{"formula": "Cs₂SrPbF₆", "sg": "No. 225", "xc": "DFT-r2SCAN", "mean Bader basin volume (Cs) [Å³]": 37.6, "mean Bader basin volume (Sr) [Å³]": 16.5, "mean Bader basin volume (Pb) [Å³]": 20.9, "mean Bader basin volume (F) [Å³]": 18.1}
{"formula": "Ca₃La₂Sb₃O₁₄", "sg": "No. 12", "xc": "DFT-r2SCAN", "log moment slope with log volume": 0.22, "hydrostatic bulk modulus [GPa]": 140}
{"formula": "ScPt₉Sb₂", "sg": "No. 123", "xc": "DFT-r2SCAN", "nearest neighbours (Pt–Pt) [Å]": 2.82, "nearest neighbours (Sc–Pt) [Å]": 2.82, "nearest neighbours (Pt–Sb) [Å]": 2.83}
{"formula": "Sr₄Pd₃Ga", "sg": "No. 25", "xc": "DFT-r2SCAN", "wavelength (dip in reflectance) [nm]": 420, "reflectance (dip in reflectance) [%]": 39}
{"formula": "La₂MnGe₃", "sg": "No. 25", "xc": "DFT-r2SCAN", "remark": "metallic, and in good metals electrons carry most of the heat", "bulk over shear modulus": 1.65, "longitudinal sound speed [km/s]": 4.47, "transverse sound speed [km/s]": 2.59, "mean sound speed [km/s]": 2.87, "Debye temperature [K]": 298, "minimum lattice thermal conductivity [W/(m K)]": 0.65}
{"formula": "La2IrZn7", "sg": "P-4m2", "xc": "DFT-r2SCAN", "plasma frequency [eV]": 4.05, "rms Fermi velocity [×10⁵ m/s]": 4.85, "resistivity times mean free path [×10⁻¹⁶ Ω m²]": 15.5, "lowest plasma frequency [eV]": 2.54, "highest plasma frequency [eV]": 4.62, "resistivity times mean free path along best axis [×10⁻¹⁶ Ω m²]": 12.2}
{"formula": "LaMg₂Pd₂", "sg": "No. 139", "xc": "DFT-r2SCAN", "absorption of a small sphere in water (400 to 700 nm) [μm²/μm³]": 27, "absorption of a small sphere in water (700 to 1350 nm) [μm²/μm³]": 4.4}
{"formula": "SrCaAu2In4", "sg": "Amm2", "xc": "DFT-r2SCAN", "mean Bader basin volume (Sr) [Å³]": 19.2, "mean Bader basin volume (Ca) [Å³]": 15.2, "mean Bader basin volume (Au) [Å³]": 28.9, "mean Bader basin volume (In) [Å³]": 26.0}